Simulation summary

[hybrid DFT (HSE06)] L12 Pt3Zr: DOS within ~0.2 eV of E_F = 0.087 states/eV per atom
[HSE06+D3(BJ)] WVS3Se (space group P3m1), +1.5% biaxial strain in the (0001) plane: DOS within ~0.2 eV of E_F = 0.066 states/eV per atom, spin polarisation near the Fermi level = 55.41 %, largest local magnetic moment (spin contribution) = 1.107 Bohr magnetons, energy relative to the unstrained structure = 5.120 meV/atom, average of the two in-plane principal stresses (tension taken as positive) = 3.409 GPa
[DFT (r2SCAN)] nickel aluminum arsenide NiAlAs (space group F-43m, #216), on the lattice of NiAlP: DOS within ~0.2 eV of E_F = 0.168 states/eV per atom, mean Fermi velocity ⟨v_F⟩ = 5.474 10⁵ m/s, largest local magnetic moment (spin contribution) = 0.000 Bohr magnetons
[hybrid DFT (HSE06)] Y-Au-Zn compound Y2AuZn (space group P4/mmm, #123): DOS within ~0.2 eV of E_F = 0.482 states/eV per atom, mean Fermi velocity ⟨v_F⟩ = 5.128 10⁵ m/s, G_VRH = 41.59 GPa, Young's modulus (Voigt–Reuss–Hill average) = 105.0 GPa, elastic constant C11 = 120.9 GPa, elastic constant C12 = 55.59 GPa
[DFT (PBEsol)] La-Zn-Ga compound LaZnGa (space group P63/mmc, #194): DOS within ~0.2 eV of E_F = 0.762 states/eV per atom, intraband plasma frequency ω_p (isotropic average) = 2.615 eV, basal-plane Drude plasma energy ħω_p = 3.047 eV, bare c-axis plasma frequency ω_p,c = 1.395 eV, ρ × λ (directional average) = 29.61 10⁻¹⁶ Ω m², ρ_0λ within the basal plane = 23.38 10⁻¹⁶ Ω m²
[HSE12s] Pd5Sn (space group C2/m), +1.5% biaxial strain in the (010) plane: DOS within ~0.2 eV of E_F = 0.355 states/eV per atom, energy relative to the unstrained structure = 2.119 meV/atom, average of the two in-plane principal stresses (tension taken as positive) = 1.459 GPa
[DFT (r2SCAN)] Li5Cu3 (space group P4/mmm), on the lattice of Au5Cu3: DOS within ~0.2 eV of E_F = 0.318 states/eV per atom
[OFR2] corundum-type vanadium trioxide (space group R-3c, #167), -2.4% biaxial strain in the (10-10) plane: DOS within ~0.2 eV of E_F = 0.492 states/eV per atom, spin polarisation near the Fermi level = 87.74 %, largest local magnetic moment (spin contribution) = 1.866 Bohr magnetons; vs experiment: unstrained V2O3 (R-3c): ordered moment 1.2 μB (for V)
[DFT (LDA)] C3CrSiTa (space group P3m1, #156): DOS within ~0.2 eV of E_F = 0.479 states/eV per atom, spin polarisation near the Fermi level = 38.54 %, largest local magnetic moment (spin contribution) = 1.559 Bohr magnetons
[DFT (PBEsol)] Fe-Co compound Fe4Co5 (space group I4/mmm, #139), on the lattice of Fe4Pd5: DOS within ~0.2 eV of E_F = 1.033 states/eV per atom, spin polarisation near the Fermi level = -66.74 %, largest local magnetic moment (spin contribution) = 2.869 Bohr magnetons
[HISS+SOC] Ni-In compound NiIn4 (space group Pm-3m, #221): DOS within ~0.2 eV of E_F = 0.421 states/eV per atom
[HISS] niobium gold carbide Nb2AuC (space group P63/mmc, #194): DOS within ~0.2 eV of E_F = 0.441 states/eV per atom
[r2SCAN+rVV10] Sr-La-Ni compound Sr2LaNi (space group P4mm, #99): DOS within ~0.2 eV of E_F = 0.987 states/eV per atom, mean Fermi velocity ⟨v_F⟩ = 2.593 10⁵ m/s
[vdW-DF3-opt2] CGe3Pb4 (space group P-4m2, #115), -1.5% biaxial strain in the (001) plane: DOS within ~0.2 eV of E_F = 0.247 states/eV per atom, energy relative to the unstrained structure = 2.214 meV/atom, average of the two in-plane principal stresses (tension taken as positive) = -0.850 GPa
[hybrid DFT (HSE06)] Ag2CoSn (space group P63/mmc) (remark: doubtful: the run may have ended in a false, metastable or unconverged electronic or spin state): DOS within ~0.2 eV of E_F = 0.279 states/eV per atom, spin polarisation near the Fermi level = -10.84 %, largest local magnetic moment (spin contribution) = 1.968 Bohr magnetons
[DFT (r2SCAN)] Mg-Y-Pt compound MgYPt4 (space group F-43m, #216): DOS within ~0.2 eV of E_F = 0.402 states/eV per atom, G_VRH = 70.65 GPa, Young's modulus (Voigt–Reuss–Hill average) = 187.1 GPa, elastic constant C11 = 252.0 GPa, elastic constant C12 = 140.5 GPa, elastic constant C44 = 82.78 GPa